{"formula": "the reaction Al(CH3)3* → Al(CH3)2* + CH3* on Al/Ni-terminated NiAl(110) precovered with 1.2 iPr-amd per nm²", "case": "1.64 nm² cell, iPr-amd: N,N'-diisopropylacetamidinate", "xc": "rev-vdW-DF2", "remark": "this method missed its lab check on clean surfaces' barriers; the saddle has no imaginary mode on a rigid slab; the clean surface's cell may differ in width", "energy of the transition state less that on the clean surface, both relative to the gas [eV]": 0.41}